r2SCAN+rVV10 run on clean (2 × 1) Si(001) surface, band of the bend of SiH bonded to three Si (2 modes per cell) at the reacting site after the step SiH4(g) → SiH3* + H* (at neighbouring atoms of two dimers in one row (bare Si and bare Ge)), 2.4 nm² cell (remark: not checked against measurements; this method's intensities are noisy on Si and Ge, and weak ones by twofold or more; the product may have lower forms) finished: absolute IR intensity A per cell (E-field perpendicular to the surface) = 0.2 km/mol
PBEsol run on α-cristobalite SiO2(101) with 4.9 single silanols per nm², band of the O-H stretch of OH bonded to Ru and Si (one mode per cell) at the reacting site after the step O-H* + Ru(EtCp)(dmpd) → O-Ru(EtCp)* + Hdmpd (dmpd = 2,4-dimethylpentadienyl), 1.6 nm² cell (remark: not checked against measurements; the product may have lower forms; rough, from few k-points) finished: IIR per cell (in-plane, x + y) = 78 km/mol
r2SCAN+rVV10 run on β-Si3N4(0001) with 6.0 NH2 and 6.0 NH per nm², band of the rock of NH2 bonded to Si (the lower in wavenumber of 2 such; one mode per cell) at the reacting site after the step N-MoF5* + N2H4 → N-MoF4(NHNH2)* + HF (earlier: MoF6 binds at N-H and loses F as HF; one surface proton had also moved), 1.5 nm² cell (remark: not checked against measurements; the product may have lower forms; less sure, as it couples to atoms that were held) finished: absolute IR intensity A per cell (E-field perpendicular to the surface) = 0.0 km/mol
r2SCAN+rVV10 run on otherwise H-covered Ge(001)-2×1, with its top layer of Si, band of the bend of SiH bonded to two Ge (the higher in wavenumber of 2 such; one mode per cell) at the reacting site after the step Cl* + H* → HCl(g) (with both atoms from the first of two neighbouring top atoms that aren't dimerised (SiH-Cl and SiH-H); each site atom also has an outer H), 2.6 nm² cell (remark: not checked against measurements; this method's intensities are noisy on Si and Ge, and weak ones by twofold or more; the product may have lower forms) finished: absolute IR intensity A per cell (E-field perpendicular to the surface) = 0.3 km/mol
PBEsol run on hydroxylated (-111) face of monoclinic-phase HfO2 with singly coordinated OH at 2.3 nm⁻² and bridging OH at 2.3 nm⁻², band of the symmetric C-H stretch of CH3 bonded to O (3 modes per cell) at the reacting site after the step O-H* + Hf(OMe)4 → O-Hf(OMe)3* + MeOH, 1.3 nm² cell (remark: not checked against measurements; the product may have lower forms) finished: absolute IR intensity A per cell (E-field perpendicular to the surface) = 130 km/mol